{"compound": "SiO2(101) (α-cristobalite, 4.9 single silanols/nm²)", "system": "reaction O-AlMe2* + Me2NNH2 → O-AlMe(NHNMe2)* + CH4 (co-reactant's ligand exchange; following O-H* + AlMe3 → O-AlMe2* + CH4; the grafted Al is bonded to one O and one OH of the surface), periodic cell with a 1.63 nm² cross section", "method": "r2SCAN+rVV10", "saddle-point distance R(Al···N) of the bond formed in the reaction [angstrom]": 1.97, "saddle-point distance R(H···O) of the bond formed in the reaction [angstrom]": 1.57, "saddle-point distance R(H···C) of the bond formed in the reaction [angstrom]": 1.30, "TS bond length of the scissile N-H bond [angstrom]": 1.07, "TS bond length of the scissile O-H bond [angstrom]": 1.36, "TS bond length of the scissile Al-C bond [angstrom]": 2.10}